## ScIn2GaN4 in P3m1, (0001) plane strained biaxially by +1.2%
GLLB-SC results
hole effective mass (harmonic mean over directions): 0.464 m_e